Calculated properties

monoclinic Ta4Ru5Rh (C2/m, No. 12) | r2SCAN meta-GGA | 5d orbital population per Ta atom (occupied states) 3.7 | centre of gravity of the occupied Ta 5d states with respect to the Fermi energy -3.45 eV | 4d orbital population per Ru atom (occupied states) 7.3 | centre of gravity of the occupied Ru 4d states with respect to the Fermi energy -3.12 eV | 4d orbital population per Rh atom (occupied states) 8.2 | centre of gravity of the occupied Rh 4d states with respect to the Fermi energy -3.31 eV
V2GeC (P63/mmc) | r2SCAN meta-GGA | 2p orbital population per C atom (occupied states) 3.3 | centre of gravity of the occupied C 2p states with respect to the Fermi energy -4.72 eV
orthorhombic Y2CrRuO7 (Imma, No. 74) | r2SCAN+U | 4d orbital population per Y atom (occupied states) 1.1 | centre of gravity of the occupied Y 4d states with respect to the Fermi energy -4.30 eV | 3d orbital population per Cr atom (occupied states) 4.0 | centre of gravity of the occupied Cr 3d states with respect to the Fermi energy -2.50 eV | 4d orbital population per Ru atom (occupied states) 5.6 | centre of gravity of the occupied Ru 4d states with respect to the Fermi energy -4.84 eV
orthorhombic Ca3Cu2 (Cmc21, No. 36) | r2SCAN+rVV10 | 3d orbital population per Cu atom (occupied states) 9.9 | centre of gravity of the occupied Cu 3d states with respect to the Fermi energy -3.08 eV